| Crystal | Case | Method | Remark | Excess stress per face along the cell's 7.17 Å edge (positive if tensile) [N/m] | Magnitude of the shear excess stress per face along the cell's 7.17 Å edge [N/m] |
|---|---|---|---|---|---|
| freestanding (111)-oriented ZrO2 thin film 5 cation layers thick, cut from the ferroelectric orthorhombic Pca2_1 phase | polar c axis, 1 O adsorbed as peroxide per 46 Å² cell on each surface | r²SCAN+rVV10 | not checked against measurements; includes the effect of the field from its faces' net charge; it may have no barrier to the lower form; only metastable | 3.25 | 0.37 |